First-principles data

TiN(100) with 2 O substituted for each N at 5.6 per nm², from the bare surface, recoil ejection of TiO from the surface, kick along the outward normal to the group TiO as a whole with ligands that it shared with its neighbours, which has 1 Ti-N, 3 Ti-O and 1 O-Ti bonds to the surface and whose Ti is outermost, 0.71 nm² cell at 0 K, one trajectory after a recoil of 13.4 eV / r2SCAN molecular dynamics / TiO center-of-mass kinetic energy along the surface normal at 8.54 fs: 11.32 eV / TiO center-of-mass kinetic energy along the surface normal at 18.08 fs: 8.79 eV / TiO center-of-mass kinetic energy along the surface normal at 28.88 fs: 6.69 eV / TiO center-of-mass kinetic energy along the surface normal at 39.78 fs: 5.10 eV / TiO center-of-mass kinetic energy along the surface normal at 53.32 fs: 3.60 eV / TiO center-of-mass kinetic energy along the surface normal at 69.94 fs: 2.32 eV